Simulation summary

1. vacuum-separated Hf0.5Zr0.5O2 (010) slab containing 2 cation planes and constructed from the non-centrosymmetric orthorhombic structure (space group Pca2_1), spontaneous polarization along c, Hf/Zr/Hf/Zr plane sequence, bare slab: r2SCAN+rVV10 (remark: not checked against measurements; the film left that phase as it relaxed, and what it became depends on the search) spacing between cation layers 1 and 2 (counted from the surface, mean of both faces) 2.170 Å
2. oxidative addition Pt(CH3)2(g) + H2O(g) → PtH(CH3)2(OH)(g): r2SCAN-D4//ωB97X-D3(BJ) (remark: the same calculation in ωB97M-V missed its lab check on activation energies) activation enthalpy at 298 K (from separated reactants, singlet path) 46.9 kJ/mol
3. amorphous InGaZnO4 of low density (5.24 g/cm³), O atom (bonded to 3 In; to 4 In without the defect; 3.17 Å from the defect) at interstitial H (charge -1; as a hydroxyl; nearest metals Ga at 2.5 Å, Zn at 2.5 Å, In at 2.7 Å, Zn at 3.0 Å and In at 3.1 Å): HSE06 on r2SCAN geometries (remark: such values missed their lab check; a learned potential made the glass; it may ionize in a larger cell; metals trap two of the electrons, and in HSE06 such forms are almost never as stable as charge +1; includes a lasting rearrangement of the glass) quadrupole coupling C_Q of ¹⁷O 5.60 MHz
4. dissociation of aqueous [Cu(H2O)6]²⁺ into [Cu(OH)(H2O)5]⁺ and H⁺: r2SCAN-D4/SMD//B3LYP-D4 with no outer waters and a literature proton hydration energy (remark: the same calculation in ωB97M-V/SMD missed its lab check; the method's mean absolute error on like measurements is 4.0 log units) pKa at 25 °C 3.1
5. gas-phase dissociative electron attachment e⁻ + iPr → CMe2 + H⁻, parent molecule: isopropyl radical: ωB97M-V//ωB97X-D3(BJ) (remark: not checked against measurements; a ground state's spin is unsure) thermochemical threshold energy at 0 K 3.54 eV
6. monoclinic (P21/c) ZrO2 with Ba on 6.25% of the cation sites and compensating vacancies on 3.12% of the O sites, clamped to the polar phase's (001) plane at -2% biaxial strain, in its own lowest orientation, one quasi-random Zr30Ba2O62 cell: r2SCAN+rVV10 mean Bader charge of Ba 1.53 e, mean Bader charge of Zr 2.66 e, mean Bader charge of O -1.34 e
7. single nickel atom on the (110) face of molybdenum, unreacted on the surface: r2SCAN+rVV10 (remark: this method missed its lab check) binding energy against the free atom (positive if bound) 4.48 eV
8. amorphous In-Ga-O with In:Ga = 2:1, O atom (bonded to 1 In and 2 Ga; 3.93 Å from the defect) at interstitial H (charge -1; as a hydroxyl; nearest metals In at 2.4 Å, In at 2.5 Å, In at 2.6 Å, Ga at 2.8 Å and In at 3.1 Å): HSE06 on r2SCAN geometries (remark: such values missed their lab check; a learned potential made the glass; the structure isn't a minimum in HSE06; it may ionize in a larger cell; metals trap two of the electrons, and in HSE06 such forms are almost never as stable as charge +1) quadrupole coupling C_Q of ¹⁷O 4.33 MHz
9. trigonal Pt2Al3 [P-3m1, trigonal], platinum-on-aluminum antisite, Wyckoff multiplicity 1, site symmetry -3m.: RPBE + dilute-defect thermodynamics (remark: not checked against measurements) effective (Arrhenius) formation energy at 300 °C (stoichiometric crystal) 2.64 eV, effective (Arrhenius) formation energy at 300 °C (0.2 at.% excess Al) 4.25 eV, effective (Arrhenius) formation energy at 300 °C (0.2 at.% excess Pt) 0.35 eV
10. wurtzite Al0.67Sc0.33N with B on 8.33% of the cation sites, (0001) film at -2% biaxial strain, one quasi-random Al28Sc16B4N48 cell, single domain: DFT-r2SCAN (remark: not checked against measurements) elastic constant C11 316 GPa, elastic constant C12 164 GPa, elastic constant C13 126 GPa, elastic constant C33 234 GPa, elastic constant C44 83 GPa
11. cubic Rh [Fm-3m, cubic], substitutional Ga on the Rh site at the 1/2⟨110⟩ edge dislocation, 1/2⟨110⟩(111) slip system, dislocation line along ⟨112⟩, one defect every 9.3 Å along the dislocation: DFT-PBEsol distance from Ga to its nearest atom (in the bulk) 2.68 Å, Löwdin charge of Ga (in the bulk) -0.70 e
12. bare (100)-oriented silicon surface with asymmetric dimers in a primitive (2×2) pattern, surface Si atom (bonded to 3 Si, and to N of the adsorbate; 0.2 Å below the adsorbate-free surface's top heavy atom) beside the adsorbed product of the step HfCp(NMe2)3 → Hf(C5H5)(NMe2)2* + NMe2*, θ = 0.85 nm⁻²: r2SCAN ΔSCF on r2SCAN+rVV10 geometries (remark: its lab check passed, but had no case like this; the product may have lower forms) core-level Si 2p3/2 binding energy (from the vacuum level of the adsorbate-free surface, calibrated to one measured line) 104.51 eV, core-level Si 2p3/2 binding-energy shift (relative to the substrate's own line) 0.26 eV, initial-state part of the Si 2p3/2 shift (relative to the substrate's own line) 0.07 eV, final-state (screening) part of the Si 2p3/2 shift (relative to the substrate's own line) 0.19 eV
13. fluorine incorporated in place of oxygen in an amorphous oxide of In, Ga and Zn in the atomic ratio 3:1:1, site mean: DFT-r2SCAN (remark: a learned potential made the glass; not checked against measurements; some sites trap no further electrons; some of its traps are shallow in r2SCAN, and may ionise in a larger cell) transition level below conduction band (+1/-1) -1.20 eV
14. Al replacing Zn, plus added H, near the interface of an amorphous HfO2 layer on amorphous InGaZn4O7, 0.1 Å into the a-InGaZn4O7 from interface 1: DFT-HSE06 (remark: one site in one model) net spin moment (charge state +2) 0.00 μB
15. 6-atom Mo cluster on the Al(111) surface, unreacted on the surface: DFT-PBEsol (remark: the same calculation in r2SCAN+rVV10 missed its lab check; rests on an intact structure that is metastable against reacting with the surface) energy of the heaped or upright form less the flat-lying form -0.51 eV
16. Ir(111), with a quarter layer of O in fcc hollows (2×2), surface Ir atom (bonded to 9 Ir, and to C and Al of the adsorbate; 1.0 Å below the adsorbate-free surface's top heavy atom) beside reacted AlEt3 (split into C4H10Al (on Ir and O) and C2H5 (on O)), coverage 0.98 per nm²: r2SCAN on r2SCAN+rVV10 geometries (remark: other products may be lower) Bader charge of Ir (ground state) -0.14 e, Bader charge of Ir (with the core hole, counting its charge) -0.27 e
17. beta-Si3N4, silver interstitial, spin-polarized, total moment 0 μB at charge state -1 and 1 μB at charge state -2: DFT-HSE06 (remark: one charge is never the lowest (negative U)) transition level above valence band (-1/-2) 5.35 eV, transition level below conduction band (-1/-2) 0.41 eV
18. MoSi2(10-11) surface reaction SiH2N(CH3)2* → SiHN(CH3)2* + H* (hexagonal crystal structure, Si-terminated slab): rev-vdW-DF2 (remark: not checked against measurements; the surface itself rearranges) reaction energy (each species adsorbed separately) -0.53 eV
19. tetragonal BaPd2Sb2 [I4/mmm, tetragonal], r²SCAN geometry: HSE06 + Boltzmann transport with a constant mean free path (remark: the same calculation in r2SCAN missed its lab check; without dispersion, so weakly bound layers or chains may lie too far apart) ordinary weak-field Hall coefficient at 295 K (negative if electron-like) (field along a) 0.955 ×10⁻¹⁰ m³/C, ordinary weak-field Hall coefficient at 295 K (negative if electron-like) (field along c) -0.638 ×10⁻¹⁰ m³/C, ordinary weak-field Hall coefficient at 295 K (negative if electron-like) (averaged over directions) 0.424 ×10⁻¹⁰ m³/C
20. P21/c monoclinic phase of HfO2 with Ca dopants at 3.12% of cation sites and charge-neutralizing O vacancies at 1.56% of sites, epitaxially strained to the (111) plane of the polar phase at +3% biaxial strain, in its own lowest-energy orientation, single Hf31CaO63 SQS: DFT-PBEsol (remark: not checked against measurements) energy relative to the polar Pca21 film -52.8 meV per formula unit
21. transformation of surface-bound Ti(NH3)F3 into surface-bound Ti(NH2)(HF)F2 on the nitrogen/titanium-terminated (100) face of TiN: RPBE//rev-vdW-DF2 (remark: this method puts whole depositions too far uphill) reaction energy (each species adsorbed separately) 1.44 eV
22. alpha-Al2O3 [R-3c], Si on Al's site next to a vacancy of O, in its lowest form at each charge: DFT-HSE06 (remark: not checked against measurements) change in formation energy at a hydrostatic volume change of -1.5% (charge -1, Fermi level at the valence band top) 171 meV, change in formation energy at a hydrostatic volume change of +1.5% (charge -1, Fermi level at the valence band top) -184 meV, change in formation energy at -2% biaxial strain in the (001) plane (charge -1, Fermi level at the valence band top) 166 meV, change in formation energy at +2% biaxial strain in the (001) plane (charge -1, Fermi level at the valence band top) -546 meV, change in formation energy at -1% strain under uniaxial stress along [100] in the most favourable orientation (charge -1, Fermi level at the valence band top) -83 meV, change in formation energy at +1% strain under uniaxial stress along [100] in the most favourable orientation (charge -1, Fermi level at the valence band top) -224 meV
23. bixbyite In2O3, aluminum–carbon defect pair (Al_In–C_O), charge +2, C1 symmetry, local vibrational mode: the 2nd highest of 7, an asymmetric O-C-O stretch: PBEsol at r2SCAN's lattice (remark: its lab check passed, but had no case like this; the structure may be metastable in r2SCAN) harmonic wavenumber 1385 cm-1
24. elementary step SiH3CH2CHCH2* → SiH2CH2CHCH2* + H* at the Ni/Si-terminated (111) surface of NiSi: r2SCAN+rVV10//rev-vdW-DF2 (remark: the same calculation in rev-vdW-DF2 missed its lab check) activation barrier from the adsorbed reactant 0.11 eV, energy of the transition state relative to the gas-phase reactant -1.85 eV
25. CH2NH(ads) → CHNH(ads) + H(ads) on the Ru(0001) surface: rev-vdW-DF2 C-H distance in the transition state (breaking bond) 1.50 Å, magnitude of the transition state's imaginary frequency (rigid slab) 756 cm-1, net Bader charge on the adsorbate in the transition state -0.46 e, zero-point correction to the forward barrier -0.13 eV
26. the gas-phase oxidative addition W(CO)5 + HCl → WHCl(CO)5: ωB97M-V//ωB97X-D3(BJ) (remark: this method missed its lab check on transition metals' reaction enthalpies) reaction enthalpy at 298 K -122.9 kJ/mol, Gibbs energy of reaction at 100 °C and 1 bar -73.0 kJ/mol, Gibbs energy of reaction at 200 °C and 1 bar -59.5 kJ/mol, Gibbs energy of reaction at 300 °C and 1 bar -46.0 kJ/mol, Gibbs energy of reaction at 400 °C and 1 bar -32.6 kJ/mol
27. 2H-MoS2 (space group P63/mmc) with Ta replacing 2% of the Mo atoms (3.7×10²⁰ cm⁻³), bulk layered material, ordered neutral dopants, lattice constants fixed at pristine r2SCAN+rVV10 values, SOC neglected: r2SCAN on r2SCAN+rVV10 geometries (remark: not checked against measurements) Fermi level below the valence band edge 0.223 eV, Fermi level below the conduction band edge 1.229 eV
28. gas-phase dissociative electron attachment e⁻ + W(NtBu)2(NMe2) → W(NtBu)(NMe2) + NtBu⁻: r2SCAN-D4//ωB97X-D3(BJ) (remark: not checked against measurements; a ground state's spin is unsure) thermochemical threshold energy at 0 K 5.44 eV
29. reactant complex of the gas-phase protolysis Cu(acac)2 + HCOOH → Cu(HCOO)(acac) + Hacac, doublet; Hacac: acetylacetone (enol), acac: acetylacetonate: ωB97X-D3(BJ) Cu-O distance (bond that the reaction breaks) 1.94 Å, Cu-O Mayer bond order (bond that the reaction breaks) 1.02, H-O distance (bond that the reaction breaks) 1.00 Å, H-O Mayer bond order (bond that the reaction breaks) 0.89, Cu-O distance (bond that the reaction forms) 2.47 Å, Cu-O Mayer bond order (bond that the reaction forms) 0.10
30. bare NiAl(110), C atom (bonded to 3 H and C) of intact adsorbed EtSH, coverage 1.08 per nm²: r2SCAN ΔSCF on r2SCAN+rVV10 geometries (remark: not checked against measurements) initial-state part of the C 1s shift (relative to C bonded to 3 H and C in gaseous EtSH, after adding the adsorbate-free surface's work function) 1.26 eV
31. perovskite phase of SrTiO3, (111) film at +1% biaxial strain, space group Cc, pseudocubic axes a ≤ b ≤ c, single domain at 0 K and fixed strain: r2SCAN+rVV10 with PBEsol's Born charges and ε∞ (remark: this method missed its lab check; functionals disagree on how polar it is; seems to include a switch that may be irreversible; the cell is polar, so this may be a frozen ferroelectric's response; omits the quantum motion that keeps real SrTiO3 non-polar) permittivity between fields of ±1 MV/cm (normal to the film) 337, polarization induced by 1 MV/cm (normal to the film, in the stiffer sense) 24.07 μC/cm², energy density stored at 1 MV/cm (normal to the film, in the stiffer sense) 6.64 J/cm³
32. tetragonal Zr2Cd [I4/mmm, tetragonal], r²SCAN geometry: LAK + Boltzmann transport with a constant mean free path (remark: not checked against measurements) transverse orbital magnetoresistance Δρ/ρ (averaged over three axes, with field times mean free path at 100 T nm) 1.3 %, transverse orbital magnetoresistance Δρ/ρ (averaged over three axes, with field times mean free path at 1000 T nm) 52 %, longitudinal orbital magnetoresistance Δρ/ρ (averaged over three axes, with field times mean free path at 100 T nm) 0.68 %, longitudinal orbital magnetoresistance Δρ/ρ (averaged over three axes, with field times mean free path at 1000 T nm) 16 %